Simulation summary

Q: What does r²SCAN+rVV10 give for polar Pca2₁ HfO$_{2}$ containing Ba on 6.25% of cation sites together with compensating O-site vacancies on 3.12% of O sites ((001) epitaxial film, 0% biaxial strain, alloy modeled by one Hf$_{30}$Ba$_{2}$O$_{62}$ SQS, polarization reversal of 32 formula units along the lowest path found without constraints)?
A: The volume per cation at the transition state is 33.66 Å³ and the calculated energy band gap (at the transition state) is 4.49 eV.

Task: estimate the DFT-HSE06 result for In on Sn's site next to In on Sn's site in rutile SnO2 (space group P42/mnm) (charge +1, spin 3/2, about C1 symmetry, nucleus: O with 1 Sn at 2.13 Å and 2 In at 2.22 to 2.29 Å, with the most spin) (remark: a lower, rearranged state exists; a state with opposed spins is lower; the ground state is unsure).
Answer: isotropic hyperfine parameter a for ¹⁷O -16.7 MHz, ¹⁷O dipolar hyperfine coupling T (A∥ = a$_{iso}$ + 2T) -44.2 MHz, ¹⁷O nuclear quadrupole coupling e²Qq/h -14.1 MHz, EFG asymmetry (V$_{xx}$ − V$_{yy}$)/V$_{zz}$ 0.20, local spin population from Voronoi analysis 0.925 electrons and N$_{s}$↑ − N$_{s}$↓ in the atom's PAW sphere 0.013 electrons

Q: What does RPBE on r²SCAN geometries give for Au_W substitutional defect in amorphous W$_{36}$Si$_{14}$N$_{50}$ (mean of the per-site values) (remark: not checked against measurements; a learned potential made the glass; the glass settled further at some sites)?
A: The E$_{sub}$ (vs. bulk Au and bulk W) is 1.22 eV.

Task: estimate the r²SCAN+rVV10 on r²SCAN geometries result for cleavage along a (111) plane doped with S at Cu sites in copper (space group Fm$\bar{3}$m) (9.04 S atoms/nm² (1 per 2 primitive surface cells), charge-neutral supercell, cleaved between atomic layers 2.06 Å apart) (remark: the same calculation in r2SCAN missed its lab check).
Answer: relaxed ΔW$_{sep}$ per S atom (bulk-to-surface E$_{seg}$, negative if embrittling) -1.36 eV and relaxed (W$_{sep}$ − W$_{sep}$,pure)/W$_{sep}$,pure -52.8 %

Q: What does HSE06 ΔSCF on r²SCAN geometries give for $\mathrm{Mg_{Zr}}$-$\mathrm{Si_{Zr}}$ in monoclinic zirconia (charge -2, atom: Mg with 7 O at 2.01 to 2.43 Å and 1 Si at 2.87 Å, part of the defect) (remark: such values missed their lab check, which had only other elements; the frozen core may make Mg's shifts 10 to 20% too large)?
A: The ΔE$_{B}$(Mg 2p) relative to Mg_Zr (q = -2) is 0.05 eV.

Task: estimate the rev-vdW-DF2 result for a single Rh-for-Si substitution 3.1 Å beneath the terminating Ni layer of δ-Ni$_{2}$Si(100) (b < a < c setting) (remark: a whole plane shifted sideways, so it may depend on the slab's size).
Answer: Rh height above the topmost atoms of the clean surface -2.91 Å, off-site relaxation distance of rhodium 0.20 Å, Rh–Ni nearest-neighbour distance 2.40 Å, Rh–Si nearest-neighbour distance 2.42 Å, Rh Bader charge -0.40 e and maximum atomic displacement d$_{max}$ in the host 0.74 Å

Q: What does PBEsol on rescaled r²SCAN geometries give for interstitial N in TiB2 (space group P6/mmm) (another low site, N next to 2 B, 1.10 Å from the nearest ideal B site) (remark: not checked against measurements)?
A: The site energy relative to the r2SCAN minimum, N surrounded by 2 B with displaced host B, ZPE-uncorrected is 0.09 eV.

Q: What does rev-vdW-DF2 give for atomic H on Cp-precovered Ir(111) (1.2 Cp/nm²) (A = 1.61 nm²) (remark: this method missed its lab check on clean surfaces; the clean surface's cell may differ in width)?
A: The shift in adsorption energy vs. the clean surface (positive if weaker) is 0.03 eV.